First-principles data

C12H8O3S (#2) | r²SCAN+rVV10 | electron mass (at 14° from [110]): 1.8 m_e | electron mass (at 18° from [1−1−1]): 2.4 m_e | electron mass (at 9° from [1−11]): 9.0 m_e
C13H11ClN2O7 (P-1) | r²SCAN+rVV10 | electron mass (at 17° from a): 5.6 m_e | electron mass (at 8° from b): 18 m_e | electron mass (at 3° from the normal to the ab plane): 32 m_e
(C6H10N2)(ClO4)2 (#2) | r²SCAN+rVV10 | electron mass (along a): 1.7 m_e | electron mass (at 19° from b): 19 m_e
NaTlTcBr6 (#163) | r²SCAN+rVV10 | electron mass (in the ab plane): 5.4 m_e | electron mass (along c): 6.8 m_e
AgAtCl2 (#12) | r²SCAN+rVV10 | electron mass (at 21° from the normal to the ab plane): 0.26 m_e | electron mass (along b): 0.67 m_e | electron mass (at 21° from a): 1.0 m_e
NaCrU2O8 (Cmmm) | r²SCAN+U | electron mass (along b): 5.7 m_e | electron mass (along c): 5.7 m_e | electron mass (along a): 45 m_e
CsPa2Cl8 (#2) | r²SCAN+rVV10 | electron mass (at 4° from a): 4.7 m_e | electron mass (at 14° from b): 37 m_e
C12H21F2NO3S (#4) | r²SCAN+rVV10 | electron mass (along b): 11 m_e | electron mass (at 12° from [10−1]): 23 m_e